Computed values

According to mBEEF, TiFeO₃ (titanium iron oxide) (space group Amm2) has an enthalpy of formation of -2.48 eV per atom. Experimentally, TiFeO3 (ilmenite, R-3) has a formation enthalpy of -1231.9 kJ/mol (298 K, internally consistent dataset, optimised value).
At the PET-OMat-S (machine-learned potential) level, AgCuHgSiTe₄ (space group I4̄) shows an enthalpy of formation of -0.12 eV per atom.
At the PET-OMat-S (machine-learned potential) level, AlP (aluminum phosphide) (space group P4₂/mnm) shows an enthalpy of formation of -0.57 eV per atom. When AlP (F-43m) is measured, the formation enthalpy is -39.3 kcal/mol, or -0.852 eV/atom (298 K).
At the MACE-MPA-0 (machine-learned potential) level, the La-Y-Pd-Ga compound LaYPdGa (space group Amm2) (remark: doubtful: it relaxed to a cell whose proportions differ from the given one's by over 8%) shows an enthalpy of formation of -0.71 eV per atom.
At the PET-OMAD-S+D3(BJ) (machine-learned potential) level, ordered Al₂Se₀.₅S₂.₅ (space group P1) shows an enthalpy of formation of -1.06 eV per atom.
At the hybrid DFT (HSE06) level, the Au-Ag-Cu compound AuAgCu₂ (space group P4/mmm) shows an enthalpy of formation of -0.02 eV per atom.
At the DFT (r2SCAN) level, stannite CuMn₂InSe₄ shows an enthalpy of formation of -0.76 eV per atom.
At the hybrid DFT (HSE06) level, the V-Co compound V₂Co (space group I4/mcm) shows an enthalpy of formation of 0.13 eV per atom.
According to DFT (PBEsol), CaZn₄Se₄Te (space group Imm2) has an enthalpy of formation of -0.78 eV per atom.
According to r²SCAN+D3(BJ), BaRh2Ga (space group R-3m) has an enthalpy of formation of -0.47 eV per atom.
According to RPA@r²SCAN, VRuPtPd (space group Pmmm) has an enthalpy of formation of -0.29 eV per atom.
According to r²SCAN+D3(BJ)-ATM, Sr₂CuInO₃S (space group P4/nmm) has an enthalpy of formation of -2.10 eV per atom.
According to SevenNet-l3i5+D3(BJ) (machine-learned potential), BaHfAs₂O₈ (space group C2/m) has an enthalpy of formation of -2.26 eV per atom.
According to BEEF-vdW, W₂Mo₂Te₅Se₃ (space group Pm) (remark: doubtful: it includes the strain energy of another functional's geometry) has an enthalpy of formation of -0.26 eV per atom.
At the PET-MAD-S 1.6 (machine-learned potential) level, CaInN (space group P4/nmm) shows an enthalpy of formation of -0.70 eV per atom.
According to DFT (LDA), the Y-Co-Al compound YCoAl₂ (space group Cmcm) has an enthalpy of formation of -0.60 eV per atom.
According to DFT (r2SCAN), InGa₃Al₂N₆ (indium gallium aluminum nitride) (space group Cm) has an enthalpy of formation of -0.83 eV per atom.
According to SG4, V3Mo2Rh (space group P4/mmm) (remark: doubtful: it includes the strain energy of another functional's geometry) has an enthalpy of formation of -0.19 eV per atom.
At the hybrid DFT (HSE06) level, Fe₂GaC (iron gallium carbide) (space group C2/m) (remark: not the ground state) shows an enthalpy of formation of 0.40 eV per atom.
At the DFT (LDA) level, Au₂B (gold boride) (space group P6₃/mmc) shows an enthalpy of formation of 0.47 eV per atom.
According to DFT (PBEsol), the Mg-Ir-Rh-Al compound Mg₃Ir₂RhAl₃ (space group P6̄2m) has an enthalpy of formation of -0.53 eV per atom.
At the BEEF-vdW level, SbAsOS₂ (space group Cmc2₁) (remark: doubtful: it relaxed to a cell whose proportions differ from the given one's by over 8%) shows an enthalpy of formation of -0.51 eV per atom.
At the hybrid DFT (HSE06) level, Mg₂Nb₂O₇ (magnesium niobium oxide) (space group C2/m) shows an enthalpy of formation of -2.80 eV per atom.
At the RPA@r²SCAN level, TeO₃ (space group P6₃22) shows an enthalpy of formation of -0.91 eV per atom. Experiment gives TeO3 (R-3c) a formation enthalpy of -348 kJ/mol (298 K).
At the hybrid DFT (HSE06) level, Hf2Pb (space group I4/mmm) shows an enthalpy of formation of -0.14 eV per atom.
According to optPBE-vdW, ordered Sn₀.₆Si₀.₄ (space group R3m) has an enthalpy of formation of 0.14 eV per atom.
At the MACE-MPA-0 (machine-learned potential) level, the Ca-Ga compound CaGa₄ (space group I4/mmm) shows an enthalpy of formation of -0.38 eV per atom.
At the SCAN level, the Zr-Cu-In compound ZrCuIn (space group F4̄3m) shows an enthalpy of formation of -0.44 eV per atom.
At the r²SCAN+D4+SOC level, AgSbSe (space group C2/m) shows an enthalpy of formation of -0.07 eV per atom.
According to DFT (PBEsol), Rh₂CuSi (rhodium copper silicide) (space group Fm3̄m) has an enthalpy of formation of -0.58 eV per atom.
According to DFT (PBEsol), Fe2Ni2Al (space group R-3m) has an enthalpy of formation of -0.21 eV per atom.
At the PET-OMat-S (machine-learned potential) level, ScInGa₂N₄ (scandium indium gallium nitride) (space group P3m1) shows an enthalpy of formation of -0.61 eV per atom.